Simulation summary

compound  symmetry  theory  permittivity at 633 nm (ε1)  permittivity at 633 nm (ε2)
cubic MgPdAgAu  F-43m  r2SCAN meta-GGA  -8.3  6.7